DFT results

When LiMnInCl4 in P21/m is calculated with r²SCAN+U+rVV10, the energy above hull (E_hull) is 81 meV per atom and the density is 3.16 g/cc.
When LiPaCl6 in C2/m is calculated with r²SCAN+rVV10, the minimum lithium–chlorine bond distance d_min is 2.54 angstrom and the minimum protactinium–chlorine bond distance d_min is 2.54 angstrom.
We ran r²SCAN on NbNiGa in F-43m and found that its energy above hull (E_hull) is 0.0 meV per atom, its energy of cohesion is 5.08 eV/atom and its density is 7.90 g/cc.
We ran r²SCAN on Au5Sn in Cmmm and found that its plasma frequency ω_p is 6.88 eV, its root-mean-square Fermi velocity is 10.8 ×10⁵ m/s, its ρλ is 11.6 ×10⁻¹⁶ Ω m², its smallest principal plasma frequency is 6.29 eV, its largest intraband plasma frequency is 7.59 eV and its resistivity scaling figure of merit ρλ for the best axis is 9.56 ×10⁻¹⁶ Ω m².